Compound, Symmetry, Method, Result
Bi2CdO6Tc, R3, DFT (r2SCAN), cell volume per atom 14.0 Å^3/atom
Ca2Pd6Sn, P-3m1, DFT (r2SCAN), imaginary part of the interband dielectric function at 3 eV 9.9; imaginary part of the interband dielectric function at 5 eV 4.8